Computed values

r²SCAN gives Te substituting for Nb in tetragonal YNbO4 (I41/a) (25% Te) a net spin magnetic moment per cell of 1 μB. PET-MAD-S 1.6 (machine-learned potential) gives TiMo$_3$Ga$_2$C$_2$ (P3m1) a bulk modulus B of 160 GPa. HSE gives a substitutional Mg impurity in Au (Fm$\bar{3}$m) (on 1 of 27 sublattice sites) an average DOS within approximately ±0.4 eV of the Fermi level of 0.276 states/eV per atom. BEEF-vdW predicts that a neutral Co vacancy (site 2 of 3) in Co5PdNi6 (Cmmm) (36-atom cell) has an average DOS within approximately ±0.4 eV of the Fermi level of 1.157 states/eV per atom, a spin polarization near the Fermi level of -71.78 %, a net spin magnetic moment per cell of 37.36 μB and a largest single-site spin moment (m$_{max}$) of 1.844 μB.